Computed values

Task: estimate the r2SCAN meta-GGA result for O21Sr7Ta4V2 (space group R32).
Answer: bulk modulus B 149 GPa

Task: estimate the the RPA on formation and cohesion (on r²SCAN's orbitals) result for Ir2MnSn (space group I4/mmm) (remark: from α-Mn and white Sn).
Answer: formation energy in the random phase approximation -0.38 eV per atom